DFT results

[HSE06+SOC] As substituting for Si in plane 5 (site 3, 4 Si neighbors) at the a-Ti0.50Si0.50/Si interface, wide sample 2: segregation energy from the bulk = -0.223 eV, shift of the electron barrier = -0.399 eV